Calculated properties

| compound | case | functional | remark | quadrupole coupling C_Q of ⁷¹Ga [MHz] | field-gradient asymmetry η |
|---|---|---|---|---|---|
| amorphous InGaZnO4 of low density (4.75 g/cm³) | Ga atom (neighbours O at 1.82, 1.83 and 1.89 Å; H at 1.59 Å; nearest metal In at 3.19 Å; 1.59 Å from the defect) at an O vacancy holding one H (charge +1; as H on metal; the missing O was bonded to 2 In and 1 Ga; nearest metals Ga at 1.8 Å, In at 2.3 Å, In at 2.4 Å, Ga at 3.3 Å and Zn at 3.4 Å) | HSE06 on r²SCAN geometries | such values missed their lab check; a learned potential made the glass | 12.9 | 0.31 |